Computed values

[r2SCAN] Ag1 Ir1 Y4 (#216): CIE L* = 79, a* value = 0.00, CIELAB b* = -4, CIELAB chroma = 4
[r2SCAN] Cu2 Sn2 Th1 (#129): CIE L* = 79, a* value = -1, CIELAB b* = 2, CIELAB chroma = 2
[r2SCAN] Eu1 Zn1 (#221): CIE L* = 74, a* value = 4, CIELAB b* = -1, CIELAB chroma = 4
[r2SCAN] Ca3InAs2N (Immm): CIE L* = 64, a* value = 1, CIELAB b* = -10, CIELAB chroma = 10
[r2SCAN] Ir2 Ta1 W1 (#51): CIE L* = 77, a* value = 0.00, CIELAB b* = -5, CIELAB chroma = 5
[r2SCAN] Hf7 Sc1 (#71): CIE L* = 80, a* value = 1, CIELAB b* = 2, CIELAB chroma = 2
[r2SCAN] Ga2 Pd1 Sc1 (#63): CIE L* = 77, a* value = 0.00, CIELAB b* = 2, CIELAB chroma = 2
[r2SCAN] YTiCo (P4/nmm): CIE L* = 73, a* value = 10, CIELAB b* = -8, CIELAB chroma = 12
[r2SCAN] Cu3 Ga4 In1 Y2 (#115): CIE L* = 77, a* value = 0.00, CIELAB b* = 2, CIELAB chroma = 2
[r2SCAN] Sc5Ir2Ga5 (Immm): CIE L* = 76, a* value = 0.00, CIELAB b* = 1, CIELAB chroma = 1
[r2SCAN] Cu6In (R-3): CIE L* = 85, a* value = 5, CIELAB b* = 14, CIELAB chroma = 15
[r2SCAN] Al3 Pt4 Sr2 Zn1 (#115): CIE L* = 85, a* value = -4, CIELAB b* = 10, CIELAB chroma = 11
[r2SCAN] As4 Pd3 Sc1 Sr2 (#115): CIE L* = 65, a* value = 0.00, CIELAB b* = -3, CIELAB chroma = 3
[r2SCAN] Ir5 La2 Si4 (#69): CIE L* = 75, a* value = 0.00, CIELAB b* = 6, CIELAB chroma = 6
[r2SCAN] Au4 Ca2 Ge1 Zn3 (#115): CIE L* = 89, a* value = -1, CIELAB b* = 2, CIELAB chroma = 2
[r2SCAN] Ag1 C1 Sc3 (#167): CIE L* = 74, a* value = -5, CIELAB b* = 0.00, CIELAB chroma = 5
[r2SCAN] Mo1 Ni1 Pd1 Pt1 (#99): CIE L* = 85, a* value = -1, CIELAB b* = -1, CIELAB chroma = 1
[r2SCAN] Y4Pt3Sn (Pmm2): CIE L* = 73, a* value = 2, CIELAB b* = 0.00, CIELAB chroma = 2
[r2SCAN] Co1 Mg2 Sc1 (#99): CIE L* = 78, a* value = 0.00, CIELAB b* = -2, CIELAB chroma = 3
[r2SCAN] C2 Co1 La1 (#76): CIE L* = 73, a* value = 3, CIELAB b* = 3, CIELAB chroma = 4
[r2SCAN] Al3 Ir2 Ni1 Sc2 Zr1 (#38): CIE L* = 79, a* value = -2, CIELAB b* = -1, CIELAB chroma = 2
[r2SCAN] SnBF4 (P21/c): CIE L* = 66, a* value = -6, CIELAB b* = -1, CIELAB chroma = 6
[r2SCAN] Ag2 Au3 Ga2 (#12): CIE L* = 89, a* value = 0.00, CIELAB b* = 4, CIELAB chroma = 4
[r2SCAN] Ni2 Rh1 Ti3 (#123): CIE L* = 69, a* value = 2, CIELAB b* = -11, CIELAB chroma = 11
[r2SCAN] Ca2 Ga2 La1 Ni4 (#12): CIE L* = 79, a* value = 0.00, CIELAB b* = 1, CIELAB chroma = 1
[r2SCAN] Sr2Rh3CuSb4 (P-4m2): CIE L* = 72, a* value = 5, CIELAB b* = 13, CIELAB chroma = 14
[r2SCAN] P1 Sc4 Se1 Te2 (#10): CIE L* = 61, a* value = 4, CIELAB b* = 5, CIELAB chroma = 6
[r2SCAN] Ba1 Cu2 Mg1 (#166): CIE L* = 83, a* value = -1, CIELAB b* = 18, CIELAB chroma = 18
[r2SCAN+rVV10] Ag2 Cl7 K3 (#139): CIE L* = 41, a* value = 29, CIELAB b* = 47, CIELAB chroma = 55
[r2SCAN] B1 Sn1 Ti3 (#221): CIE L* = 74, a* value = -1, CIELAB b* = -4, CIELAB chroma = 4
[r2SCAN] Al1 Nb1 Zn1 (#74): CIE L* = 77, a* value = 0.00, CIELAB b* = 0.00, CIELAB chroma = 0.00
[r2SCAN] VFe5Al2 (I4/mmm): CIE L* = 79, a* value = -1, CIELAB b* = -2, CIELAB chroma = 2